DFT results

[DFT (r2SCAN)] Zr5Cd3 (P4/mmm): reflectance (450 nm) = 51 %, reflectance (550 nm) = 54 %, reflectance (633 nm) = 56 %, reflectance (650 nm) = 57 %